DFT results

## Mn3B7O13F boracite
r2SCAN+U results
⟨V_Bader⟩(Mn): 12.1 Å³
⟨V_Bader⟩(B): 1.2 Å³
⟨V_Bader⟩(O): 12.8 Å³
⟨V_Bader⟩(F): 16.9 Å³

## ZrAl2Ge in I4/mmm
r2SCAN results
Al NQCC (absolute value): 1.47 MHz
maximum aluminum nuclear quadrupole resonance (NQR) frequency: 0.441 MHz
EFG Vzz (Ge): 17.1 ×10²¹ V/m²
quadrupole asymmetry parameter for germanium: 0.00
Ge NQCC (absolute value): 81.1 MHz
maximum germanium nuclear quadrupole resonance (NQR) frequency: 13.5 MHz

## MgCd2O3 in Cc
r2SCAN results
stiffness coefficient c46: -15.1 GPa

## Rb2LiRhF6 in R-3m
r2SCAN results
minimum Rh–F interatomic distance: 1.98 Å
minimum Li–F interatomic distance: 1.99 Å
minimum Rb–F interatomic distance: 2.86 Å

## Mg2(SO3)(SO4) in P-1
r2SCAN results
bulk-to-shear modulus ratio: 2.28
speed of longitudinal sound waves: 6.47 km s⁻¹
vt: 3.40 km s⁻¹
mean sound velocity vm: 3.80 km s⁻¹
Debye temperature (ΘD): 483 K
κ_min: 1.3 W/m·K

## La2MnAlO6 in P4/mmm
r2SCAN+U results
heat of formation: -3.31 eV per atom

## MgTiNb in P4/nmm
r2SCAN results
unscreened Drude ħω_p: 3.74 eV
lowest unscreened intraband plasma energy over electric-field directions: 3.27 eV
lowest-energy plasmon: 11.84 eV
−ε1/ε2 at 633 nm: 0.64
percentage of solar radiation absorbed by an opaque slab: 36 %
VLT (10 nm film): 27 %

## TiAuSi in Pnma
r2SCAN results
reflectivity at 450 nm: 48 %
reflectivity at 550 nm: 48 %
reflectivity at 633 nm: 51 %
reflectivity at 650 nm: 52 %